At the r2SCAN on HSE06 geometries level, Hg on Al's site in wurtzite AlN in P63mc (charge +1, spin 1, about Cs symmetry, nucleus: N with 3 Al at 1.89 to 1.92 Å and 1 Hg at 2.26 Å, with the most spin, mean of 2 alike) shows a ¹⁴N nuclear quadrupole coupling constant of 5.11 MHz and a net spin within the atom's Voronoi cell of 0.504 electrons. At the ωB97M-V/SMD//B3LYP-D4 level, the aqueous cleavage of the Sc-N bond of ScCl2(H2O)-NHSc(OH)2(H2O) (a cluster model of ScN) by acid hydrolysis with H3O⁺ (3 further explicit waters, etchant at 1 mol/L, hydrolysis) (remark: this method missed its lab check; includes the metal's uptake of water; the metal may hold too few waters; forms with a further bridge, which can be much lower, were left out) shows a reactant complex (RC) electronic energy relative to infinitely separated reactants of -216.7 kJ/mol, an electronic energy of the transition state relative to the separated reactants (Sc-N breaks and 2 H transfers) of -151.9 kJ/mol and an electronic energy of the product complex relative to the isolated reactants of -252.0 kJ/mol. At the r2SCAN on HSE06 geometries level, Cl on O's site next to La on Al's site in α-Al2O3 in R-3c (charge 0, spin 1/2, about C1 symmetry, nucleus: Al with 5 O at 1.79 to 1.95 Å and 1 Cl at 2.25 Å, 3.4 Å from the atom with the most spin) (remark: this charge is never the stable one; the isotropic part lacks core polarization) shows an a_iso(²⁷Al) of 61.2 MHz and an axial part b of the aluminum-27 hyperfine interaction (A∥ = A_iso + 2b) of 1.15 MHz. At the optB88-vdW//rev-vdW-DF2 level, the reaction Al(CH3)3* → Al(CH3)2* + CH3* on Al-terminated RuAl(100) precovered with 2.5 Me-amd per nm² (1.61 nm² cell, Me-amd: N,N'-dimethylacetamidinate) (remark: this method puts whole depositions too far uphill) shows a reaction energy for separately adsorbed reactants and products of 0.08 eV. According to HSE06 hybrid DFT, the (H_i + Y_Hf) complex in HfZrO4 in Pc (polar orthorhombic phase, Hf and Zr in alternate (001) planes, charge +1, spin 1/2, about C1 symmetry, nucleus: Zr with 7 O at 2.06 to 2.24 Å, 2.16 Å from the atom with the most spin) (remark: the isotropic part is numerically unsure by about 3 MHz; the isotropic part lacks core polarization) has a ⁹¹Zr Fermi contact term A_iso of 12.4 MHz. At the r2SCAN+rVV10 with HSE06 band edges level, the Mn_i defect in 1T-HfS2 in P-3m1 (optimal growth conditions for doping, Mn at -0.48 eV on a chemical-potential scale where the pure element is 0) (remark: a lower state may be missing; not converged with the cell's size; not checked against measurements) shows a formation energy at the VBM for charge state +4 of -2.69 eV. At the r2SCAN meta-GGA level, an O atom (bonded to 3 In and 1 Zn; 3.73 Å from the defect) at interstitial H (charge +1; as a hydroxyl; nearest metals In at 2.6 Å, In at 2.6 Å, Zn at 2.7 Å, In at 2.8 Å and In at 3.3 Å) in amorphous In-Ga-Zn-O (In:Ga:Zn = 10:1:1) (remark: such values missed their lab check; a learned potential made the glass) shows a ¹⁷O C_Q of 2.24 MHz and an EFG tensor asymmetry of 0.83. According to DD-PBE0 on HSE06 geometries, the (V_O + Nb_Hf) complex in monoclinic HfO2 (charge 0, spin 1/2, on the O site with 4 Hf at a mean 2.20 Å, about C1 symmetry, nucleus: Hf with 7 O at 2.04 to 2.26 Å, 3.32 Å from the atom with the most spin) has a net spin within the atom's Voronoi cell of 0.002 electrons. According to HSE06 hybrid DFT, the Nb_Bi defect in rhombohedral Bi2Te3 (chemical potentials referenced to the elemental phases) (remark: a hybrid suits this metal reservoir poorly; not checked against measurements) has a defect formation enthalpy with the Fermi energy at midgap of 0.02 eV, a lowest-formation-energy charge state at midgap of 0.00 e, a formation energy at the VBM for charge state +2 of -0.62 eV, a formation energy at the VBM for charge state +1 of -0.38 eV, a formation energy at the VBM for charge state 0 of 0.02 eV and a formation energy at the VBM for charge state -1 of 0.83 eV. At the r2SCAN meta-GGA level, an extra Mn atom in amorphous HfSiO4 (Fermi level at mid-gap) (remark: not checked against measurements; a learned potential made the glass) shows a stable charge state q of 2 e. At the r2SCAN+rVV10 level, one Kr atom in a-Nb2O5 (at one cell's bottleneck, in a ring of 6 Nb and 6 O atoms, centred 1.84 Å from the nearest atom of the undisturbed glass, closest contact Kr to O 2.70 Å, at the transition state) (remark: a learned potential made the glass) shows a krypton partial charge from Bader analysis of 0.03 e, a maximum atomic displacement of the glass of 0.92 angstrom and an E_strain (glass) of 1.26 eV. At the HSE06 hybrid DFT level, Se-substitutional Si in freestanding ML GaSe (remark: a charge is only barely stable; such values missed their lab check) shows a (+/0) defect level above the top of the valence band of 0.08 eV, a donor ionization energy (+/0) of 2.77 eV and a charge-state transition energy E(+1/0) on the absolute vacuum scale of -6.23 eV. According to HSE06 hybrid DFT, Fe_Pt defect in a free-standing 1T-PtS2 monolayer (remark: a charge is only barely stable; such values missed their lab check) has a (+/0) defect level above the top of the valence band of 0.07 eV, a donor ionization energy (+/0) of 2.62 eV and a charge-state transition energy E(+1/0) on the absolute vacuum scale of -6.94 eV. At the HSE06//r2SCAN+rVV10 level, the reaction OH(surface) + HBr(g) → Br(surface) + H2O(g) on hydroxylated m-ZrO2(001) (7.5 bridging OH nm⁻²) after exchange of 7.5 OH nm⁻² for Br (cell area 1.07 nm²) (remark: not checked against measurements) shows an average reaction energy from zero to this coverage of 0.22 eV and a mean reaction energy between 5.6 nm⁻² and this coverage of 0.74 eV. According to r2SCAN meta-GGA, an O atom (bonded to 1 In, 2 Ga and 1 Zn; 3.30 Å from the defect) at an O vacancy with one H 3.1 Å away (charge -1; as H on metal; the missing O was bonded to 3 Ga; the metals nearest to the vacant site are Ga at 1.6 Å, Ga at 2.3 Å, Ga at 2.6 Å, Ga at 3.0 Å and Zn at 3.2 Å) in amorphous In-Ga-Zn-O (In:Ga:Zn = 1:4:1) (remark: such values missed their lab check; a learned potential made the glass; it may ionize in a larger cell; metals trap two of the electrons, and in HSE06 such forms are almost never as stable as charge +1; includes a lasting rearrangement of the glass) has a ¹⁷O C_Q of 1.39 MHz and an EFG tensor asymmetry of 0.66. According to harmonic transition-state theory on RPBE//rev-vdW-DF2, splitting of BH2OC(CH3)(CHC(CH3)(O))* on Ru(10-15) into co-product adsorbates acetylacetonate (acac*) and BH2* (acac: acetylacetonate) (remark: a lower, chelated state may have been missed) has a log10(k_1/s⁻¹), forward step, T = 200 °C of 8.5, a log10(k_1/s⁻¹), forward step, T = 300 °C of 9.5 and a log10(k_1/s⁻¹), forward step, T = 400 °C of 10.1.